## orthorhombic WVRe2Te8 (tungsten vanadium rhenium telluride) in Imm2
r²SCAN+rVV10 results
mass density: 8.781 g/cc
average distance from each atom to its closest neighbor: 2.693 angstrom
lattice constant a: 3.625 angstrom
lattice parameter b: 27.10 angstrom
unit cell dimension c: 6.269 angstrom
average nearest-neighbor distance at the 6-coordinate V site: 2.697 angstrom

## orthorhombic CaAu4P2 (calcium gold phosphide) in Cmmm
DFT-r2SCAN results
mass density: 11.49 g/cc
average distance from each atom to its closest neighbor: 2.528 angstrom
lattice constant a: 4.301 angstrom
lattice parameter b: 13.97 angstrom
unit cell dimension c: 4.283 angstrom
first-shell ⟨d⟩ at the Au site: 2.850 angstrom

## tetragonal ZrIrAs (zirconium iridium arsenide) in P4/nmm
DFT-r2SCAN results
mass density: 9.876 g/cc
average distance from each atom to its closest neighbor: 2.692 angstrom

## monoclinic TiZrS2Se2 in C2/m
r²SCAN+D3(BJ) results
mass density: 4.426 g/cc
average distance from each atom to its closest neighbor: 2.510 angstrom
lattice constant a: 13.39 angstrom
lattice parameter b: 3.596 angstrom
unit cell dimension c: 6.244 angstrom
conventional-cell β: 115.7 degrees

## tetragonal Sc-Fe-Ir compound Sc4FeIr in P4/mmm
DFT-PBEsol results
mass density: 6.252 g/cc
average distance from each atom to its closest neighbor: 2.687 angstrom
lattice constant a: 3.083 angstrom
unit cell dimension c: 11.95 angstrom
average nearest-neighbor distance at the 8-coordinate Ir site: 2.741 angstrom

## monoclinic PdPbS2Te in C2/m
r²SCAN+rVV10 results
mass density: 5.916 g/cc
average distance from each atom to its closest neighbor: 2.535 angstrom
lattice constant a: 17.99 angstrom
lattice parameter b: 3.806 angstrom
unit cell dimension c: 8.476 angstrom
conventional-cell β: 102.1 degrees

## tetragonal KLaRu2O6 (potassium lanthanum ruthenium oxide) in P4/mmm
DFT-r2SCAN results
mass density: 6.455 g/cc
average distance from each atom to its closest neighbor: 2.117 angstrom
lattice constant a: 3.940 angstrom
unit cell dimension c: 7.892 angstrom
average nearest-neighbor distance at the 12-coordinate K site: 2.881 angstrom

## orthorhombic CsCaClBr2 in Cmcm
DFT-PBEsol results
mass density: 3.659 g/cc
average distance from each atom to its closest neighbor: 2.941 angstrom
lattice constant a: 4.291 angstrom
lattice parameter b: 15.02 angstrom
unit cell dimension c: 10.37 angstrom
average nearest-neighbor distance at the 8-coordinate Cs site: 3.564 angstrom

## tetragonal V-Rh-Pd compound V2RhPd in P4/mmm
DFT-r2SCAN results
mass density: 9.468 g/cc
average distance from each atom to its closest neighbor: 2.646 angstrom
lattice constant a: 2.686 angstrom
unit cell dimension c: 7.563 angstrom
average nearest-neighbor distance at the 12-coordinate Pd site: 2.715 angstrom

## monoclinic Sn2SiSe3S in Cm, Cm atomic arrangement with 39% mixed pairs
DFT-r2SCAN results
mass density: 4.154 g/cc
average distance from each atom to its closest neighbor: 2.362 angstrom
lattice constant a: 11.80 angstrom
lattice parameter b: 7.785 angstrom
unit cell dimension c: 9.940 angstrom
conventional-cell β: 110.6 degrees

## tetragonal CeLuK2F8 (cerium lutetium potassium fluoride) in P4/mmm
DFT-PBEsol results
mass density: 4.878 g/cc
average distance from each atom to its closest neighbor: 2.382 angstrom
lattice constant a: 3.879 angstrom
unit cell dimension c: 24.68 angstrom
average nearest-neighbor distance at the 8-coordinate Ce site: 2.366 angstrom

## BaAg2SbSi in I4mm
DFT-r2SCAN results
mass density: 6.821 g/cc
average distance from each atom to its closest neighbor: 2.809 angstrom
lattice constant a: 4.671 angstrom
unit cell dimension c: 11.22 angstrom
average nearest-neighbor distance at the 5-coordinate Sb site: 2.871 angstrom

## orthorhombic scandium monosilicate (Sc2SiO5) in Pnma
DFT-r2SCAN results
mass density: 3.208 g/cc
average distance from each atom to its closest neighbor: 1.766 angstrom
lattice constant a: 8.269 angstrom
lattice parameter b: 6.442 angstrom
unit cell dimension c: 7.697 angstrom
first-shell ⟨d⟩ at the Sc site: 2.079 angstrom
expt.: Sc2SiO5 (C2/c): density = 3.49 g/cm³

## monoclinic V-Cd compound VCd in P2_1/m
DFT-PBEsol results
mass density: 8.139 g/cc
average distance from each atom to its closest neighbor: 2.594 angstrom
lattice constant a: 2.789 angstrom
lattice parameter b: 2.786 angstrom
unit cell dimension c: 8.587 angstrom
conventional-cell β: 92.72 degrees

## orthorhombic IrPTe in Pmn2_1
DFT-r2SCAN results
mass density: 10.07 g/cc
average distance from each atom to its closest neighbor: 2.443 angstrom
lattice constant a: 3.852 angstrom
lattice parameter b: 4.947 angstrom
unit cell dimension c: 6.070 angstrom
average nearest-neighbor distance at the 4-coordinate P site: 2.452 angstrom

## monoclinic Ag2ZnSiO4 in C2/m
DFT-r2SCAN results
mass density: 6.793 g/cc
average distance from each atom to its closest neighbor: 1.905 angstrom
lattice constant a: 12.26 angstrom
lattice parameter b: 2.858 angstrom
unit cell dimension c: 5.234 angstrom
conventional-cell β: 95.67 degrees

## triclinic PbSnTe2 (lead tin telluride) in P-1, P-1 configuration
DFT-r2SCAN results
mass density: 7.175 g/cc
average distance from each atom to its closest neighbor: 3.202 angstrom
lattice constant a: 7.905 angstrom
lattice parameter b: 9.130 angstrom
unit cell dimension c: 9.135 angstrom

## CuAlS2 in P42/m
DFT-r2SCAN results
mass density: 2.728 g/cc
average distance from each atom to its closest neighbor: 2.179 angstrom
lattice constant a: 5.647 angstrom
unit cell dimension c: 5.904 angstrom
average nearest-neighbor distance at the 3-coordinate S site: 2.234 angstrom
expt.: CuAlS2 (chalcopyrite, I-42d): density = 3.47 g/cm³

## monoclinic Y2TaMoCSi2 in Cm
DFT-r2SCAN results
mass density: 6.845 g/cc
average distance from each atom to its closest neighbor: 2.321 angstrom
lattice constant a: 11.23 angstrom
lattice parameter b: 3.848 angstrom
unit cell dimension c: 7.190 angstrom
conventional-cell β: 125.2 degrees

## FePtPdCo in I-4m2
DFT-PBEsol results
mass density: 13.24 g/cc
average distance from each atom to its closest neighbor: 2.636 angstrom
lattice constant a: 3.755 angstrom
unit cell dimension c: 7.403 angstrom
average nearest-neighbor distance at the 12-coordinate Co site: 2.643 angstrom

## tetragonal Sc-Pt-Ni compound ScPt2Ni in I4/mmm
DFT-PBEsol results
mass density: 13.97 g/cc
average distance from each atom to its closest neighbor: 2.739 angstrom
lattice constant a: 3.913 angstrom
unit cell dimension c: 7.665 angstrom
average nearest-neighbor distance at the 12-coordinate Sc site: 2.748 angstrom

## hexagonal Ca3Ta2O3S4 in P6_3
DFT-r2SCAN results
mass density: 4.890 g/cc
average distance from each atom to its closest neighbor: 2.233 angstrom
lattice constant a: 9.640 angstrom
unit cell dimension c: 5.556 angstrom
average nearest-neighbor distance at the 2-coordinate Ca site: 2.347 angstrom

## MnCu4In3 in P3m1
DFT-r2SCAN results
mass density: 7.952 g/cc
average distance from each atom to its closest neighbor: 2.631 angstrom
lattice constant a: 3.049 angstrom
unit cell dimension c: 16.95 angstrom
average nearest-neighbor distance at the 12-coordinate Mn site: 2.826 angstrom

## hexagonal Hf-Ti-Al compound HfTiAl in P6_3/mmc
DFT-r2SCAN results
mass density: 7.701 g/cc
average distance from each atom to its closest neighbor: 2.761 angstrom
lattice constant a: 4.715 angstrom
unit cell dimension c: 5.674 angstrom
average nearest-neighbor distance at the 14-coordinate Ti site: 3.036 angstrom